Simulation summary

- MnFe₃PtNi (Pmm2): TM (remark: doubtful) mean density of states in a window of roughly ±0.2 eV centred on EF 0.762 states/eV per atom, electron spin polarization in an energy window around EF -9.21 %, largest local magnetic moment (spin contribution) 2.704 μ_B
- Cs₂HgPo₂ (C2/m): hybrid DFT (HSE06) calculated direct band gap 1.794 eV
- Sn₄ZrS₁₀ (P3̄m1): hybrid DFT (HSE06) calculated direct band gap 2.311 eV
- As₃AuO₆ (C2/m), pressure: 2 GPa: DFT (r2SCAN) onset energy of strong light absorption (abs. coeff. 10/μm) 3.253 eV, R at 589 nm 17.56 %, RI at 589 nm 2.441, imaginary part of the refractive index at 589 nm 0.053, RI at 193 nm 2.006, imaginary part of the refractive index at 193 nm 1.017
- C₁₇H₂₂O₅S (P1): optB86b-vdW (remark: doubtful) harmonic mean of the directional hole effective masses 7.078 m₀
- LaIr2In2 (I4/mmm): rev-vdW-DF2 mean density of states in a window of roughly ±0.2 eV centred on EF 0.544 states/eV per atom
- EuCa₆ (R3̄), (0001)-plane biaxial strain: +2.4%: DFT (PBEsol) magnetization M 1.10 μB/atom
- SbS₃ (Cmcm): rVV10 formation enthalpy -0.16 eV/atom
- Rb2ReF6 (P-3m1): SevenNet-0+D3(BJ) (machine-learned potential) formation enthalpy -2.49 eV/atom
- Na₃Mn₂BiO₆ (C2), +2.25% biaxial strain parallel to (001), zero out-of-plane strain: EV93 largest local magnetic moment (spin contribution) 3.604 μ_B
- CaLaMg (I4mm): DFT (PBEsol) C13 25.96 GPa, C33 33.55 GPa, C44 26.45 GPa, νH 0.284, aggregate compressional wave velocity VP 3.630 km/s, transverse elastic wave velocity in the polycrystal 1.992 km/s
- BaSiF6 (R-3), on the lattice of SrSiF6: DFT (PBEsol) electron effective mass 0.53 m₀
- ScPtCo2 (P4/mmm): SevenNet-0 (machine-learned potential) (remark: doubtful: it relaxed to a cell whose proportions differ from the given one's by over 8%) volume 14.3 Å3/atom
- SrCu (R3̄m), (0001)-plane biaxial strain: +0.75%: DFT (r2SCAN) unit-cell parameter a 4.325 Å, length of lattice vector c 23.35 Å, density ρ 3.982 g/cm^3, mean nearest-neighbor separation 2.846 Å, shortest Sr–neighbor distance in the first coordination shell 3.195 Å, longest Sr bond length in the first coordination shell 3.201 Å
- Be₂Mg₃Se₂Te₃ (R3m), (0001)-plane biaxial strain: -2%: SCAN+rVV10 electron effective mass 0.24 m₀
- AlGaTe2 (Cm): PBEsol0 calculated direct band gap 2.420 eV
- Ti₅Li₃ (P4/mmm): hybrid DFT (HSE06) calculated E_gap 0.00 eV
- Ti₂Ag₃ (I4/mmm), pressure: 15 GPa: hybrid DFT (HSE06) volume 15.6 Å3/atom
- Al₂PSb (I4̄2d), -0.8% [100] uniaxial strain: M06-2X (remark: doubtful: the step to a band edge, which was taken from another method's bands, may not hold here) calculated E_gap 3.72 eV
- Cs₃K₃H₄F₂ (C2): BEEF-vdW (remark: doubtful: it includes the strain energy of another functional's geometry) formation enthalpy -1.07 eV/atom
- Co₄P₆N₁₂S (I4̄3m): DFT (PBEsol) (remark: not the ground state) volume 11.7 Å3/atom
- In9GaPb2 (P4/mmm), +1.5% biaxial strain in the (010) plane: DFT (r2SCAN) length of lattice vector c 12.65 Å, density ρ 7.753 g/cm^3, mean nearest-neighbor separation 3.233 Å
- Ga₈P₃Sb₅ (P3m1): DFT (PBEsol) formation enthalpy -0.14 eV/atom
- Hf₃NbN (Pm3̄m): WC volume 17.3 Å3/atom